Computed values

* amorphous Hf2Si2O5N2 network, reaction Si-O + H2O → Si-OH + H-O of one molecule with one Si-O bond, at one 1.7 Å bond picked as typical, with the attacked Si bonded to 3 O and 1 N, and the leaving O to 2 Si and 1 Hf at angles of 121° and 127° to the bond, in the product: r2SCAN+rVV10 (remark: a learned potential made the glass; other bonds change too) atoms-in-molecules (AIM) charge on the Si undergoing attack 3.17 e, QTAIM charge of the leaving O atom -1.49 e, QTAIM charge of the molecule's O atom -1.44 e, transferred-H Bader charge 0.69 e
* B-for-Ta substitution in amorphous TaN, mean value over the sites sampled: r2SCAN (remark: not checked against measurements; a learned potential made the glass) E_sub (vs. bulk B and bulk Ta) 1.68 eV